First-principles data

* interstitial H near the β-Ga2O3(-201)/a-Al2O3 interface, 0.2 Å into the β-Ga2O3 from interface 1, bonded to 1 O at charge +1, bonded to 3 Al at charge -1: HSE06 (remark: one site in one model; its depth differs with its charge) M_tot (spin) for charge state +1 0.00 Bohr magnetons, distance from the H atom to its nearest bonded neighbor, O, in the +1 charge state 0.979 angstrom, net atomic charge on the H atom from IAO population analysis, charge state +1 0.39 e
* ZrSi2 (zirconium disilicide) (#63), N_i: PBEsol (remark: not checked against measurements) formation energy above that of the most favorable N site, at the Zr-rich extreme where the formation energy of a native defect falls to zero 0.78 eV, formation energy above that of the most favorable N site, at the Si-rich extreme where the formation energy of a native defect falls to zero 1.33 eV